Computed values

Calculations on interstitial Ir in 4H-SiC in P63mc (net spin 0 μB at charge +3 and 1 μB at charge +2) with HSE06 + one-dimensional multiphonon theory (remark: one charge is never the lowest (negative U); the carrier changes its orbital on the way; the repulsion is overstated; such values missed their lab check badly, and real capture can be far faster) yield a σp (direct multiphonon, 300 K, q = +2) of 1.2e-22 cm², a σp (direct multiphonon, 150 K, q = +2) of 1.7e-24 cm², a σp (direct multiphonon, 450 K, q = +2) of 1.4e-21 cm², a hole capture coefficient Cp at 300 K by direct multiphonon capture, initial charge state +2 of 1.1e-15 cm³/s and an apparent activation energy Eσ for hole capture at charge +2, from the cross-section near 300 K of 0.16 eV.

Calculations on an O_i center in monoclinic ZnGaInO4 in P2/m, monoclinic (ordered cations, spin moment of 1 μB in the +1 charge state and 0 μB in the 0 charge state) with HSE06 + one-dimensional multiphonon theory (remark: other routes probably dominate; such values missed their lab check badly, and real capture can be far faster) yield a direct nonradiative multiphonon electron capture cross section at T = 300 K, initial charge state +1 of 4.1e-20 cm², a direct nonradiative multiphonon electron capture cross section at T = 150 K, initial charge state +1 of 2.8e-20 cm², a direct nonradiative multiphonon electron capture cross section at T = 450 K, initial charge state +1 of 5.3e-20 cm², an electron trapping coefficient at 300 K via direct multiphonon emission, trap charge state +1 prior to capture of 9.5e-13 cm³/s and a thermal activation energy of σn near 300 K, electron capture at q = +1 of 0.02 eV.

With r²SCAN + one-dimensional multiphonon theory with HSE06 coupling, we obtain for interstitial H in beta-Si3N4 in P63/m (net spin 0 μB at charge +1 and 1 μB at charge 0, in a metastable form at charge 0) (remark: one charge is never the lowest (negative U); from an extrapolated curve; other routes probably dominate; near or past the s-wave limit, so it only shows fast capture; such values missed their lab check badly, and real capture can be far faster) a direct nonradiative multiphonon electron capture cross section at T = 300 K, initial charge state +1 of 2.3e-15 cm².

With r²SCAN + one-dimensional multiphonon theory with HSE06 coupling, we obtain for Nb on Hf's site next to a vacancy of O in monoclinic HfO2 in P21/c (on the O site with 3 Hf neighbours at a mean 2.08 Å, net spin 0 μB at charge +3 and 1 μB at charge +2) (remark: the pair isn't bound at some charges; from an extrapolated curve; other routes probably dominate; such values missed their lab check badly, and real capture can be far faster) a direct nonradiative multiphonon electron capture cross section at T = 300 K, initial charge state +3 of 7.8e-18 cm².

Calculations on a Cr_i center in Si (spin state with total moment 5 μB for defect charge +1 and 4 μB for defect charge 0) with r²SCAN + one-dimensional multiphonon theory with HSE06 coupling (remark: from an extrapolated curve; near or past the s-wave limit, so it only shows fast capture; such values missed their lab check badly, and real capture can be far faster) yield a direct nonradiative multiphonon electron capture cross section at T = 300 K, initial charge state +1 of 2.9e-13 cm².

Calculations on Li on Ga's site in wurtzite GaN in P63mc (net spin 3 μB at charge +1 and 2 μB at charge 0) with HISS + one-dimensional multiphonon theory with HSE06 coupling (remark: the same atoms are lower as another defect; the spin is unsure; from an extrapolated curve; such values missed their lab check badly, and real capture can be far faster) yield a σp (direct multiphonon, 300 K, q = 0) of 9.1e-15 cm².

Calculations on a Ru_i center in α-Al2O3 (spin state with total moment 2 μB for defect charge 0 and 1 μB for defect charge -1) with HSE06 + one-dimensional multiphonon theory (remark: the spin is unsure; a lower electronic state was found; one charge is never the lowest (negative U); one vibration describes it poorly; from an extrapolated curve; such values missed their lab check badly, and real capture can be far faster) yield a direct nonradiative multiphonon electron capture cross section at T = 300 K, initial charge state 0 of 5.3e-24 cm², a direct nonradiative multiphonon electron capture cross section at T = 450 K, initial charge state 0 of 8.4e-21 cm² and an electron trapping coefficient at 300 K via direct multiphonon emission, trap charge state 0 prior to capture of 9.9e-17 cm³/s.

With HSE06 + one-dimensional multiphonon theory, we obtain for a P_Si center in alpha-quartz SiO2 in P3221, trigonal (spin state with total moment 0 μB for defect charge +1 and 1 μB for defect charge 0) (remark: one charge is never the lowest (negative U); such values missed their lab check badly, and real capture can be far faster) a σp (direct multiphonon, 300 K, q = 0) of 4e-24 cm², a σp (direct multiphonon, 450 K, q = 0) of 4.1e-23 cm², a hole capture coefficient Cp at 300 K by direct multiphonon capture, initial charge state 0 of 2.3e-17 cm³/s and an apparent activation energy Eσ for hole capture at charge 0, from the cross-section near 300 K of 0.12 eV.